Computed values

- ordered NaBr0.25Cl0.75 (Pm-3m): hybrid DFT (HSE06) (remark: doubtful: it includes the strain energy of another functional's geometry) E_mix (ref. NaCl and NaBr, both Fm-3m) 9.478 meV/atom
- ordered NaBr0.5Cl0.5 (P4/mmm): PBE+D3(BJ) (remark: doubtful: it includes the strain energy of another functional's geometry) E_mix (ref. NaCl and NaBr, both Fm-3m) 12.32 meV/atom